When a (010) slab of Pb<sub>6</sub>SSe<sub>2</sub>Te<sub>3</sub> (#12) (13.2 Å thick) is calculated with DFT (PBEsol), the ionisation energy is 4.71 eV.